Calculated properties

compound  symmetry  case  theory  remark  result
tetragonal Sr3V2Se7  I4/mmm  -  r2SCAN  -  ΔE_f -1.40 eV atom⁻¹
Al2AuZn3  R-3m  on the lattice of Mg2AuZn3  r2SCAN  -  DOS within ~0.2 eV of E_F 0.358 states/eV per atom
cubic antiperovskite Sr3SnO  -  -  PET-OMat-S (machine-learned potential)  -  G_H 32.67 GPa; aggregate Young's modulus Y (VRH) 78.15 GPa; C11 79.88 GPa; C12 24.31 GPa; C44 36.41 GPa; Hill-averaged Poisson ratio 0.196
orthorhombic CsLaCdSe3  Cmcm  -  PET-MAD-S 1.6+D3(BJ) (machine-learned potential)  without LO-TO splitting  top zone-centre optical mode 201 cm⁻¹